DFT results

[DFT-PBEsol] Cs2LaAgI6, (10-10) thin film, about 7 Å thick, with bromine in place of the outermost iodine: electron affinity = 2.28 eV
[DFT-HSE06] CdAs2 (cadmium diarsenide) in P21/c, (001) surface plane, 12.3 Å slab: electron affinity = 4.66 eV
[DFT-PBEsol] In4P2AsSb (11-20) in P3m1, 10.7 Å slab: electron affinity = 4.07 eV
[DFT-r2SCAN] Ti3Pt2NiSi3 (010) in Imm2, 12.2 Å slab: electron affinity = 4.10 eV
[DFT (LDA)] Ge2O3 in R-3, nanosheet, 1L nanosheet: electron affinity = 2.25 eV
[HISS] NaAlP2Se6, nanosheet: electron affinity = 3.57 eV
[PBEsol+D3] BiSeBr in P63mc, sheet, 4 layers (remark: doubtful): electron affinity = 5.88 eV
[DFT-HSE06] MnZnF4 (010) in P21/c, 9.6 Å slab (remark: not the ground state): electron affinity = 3.84 eV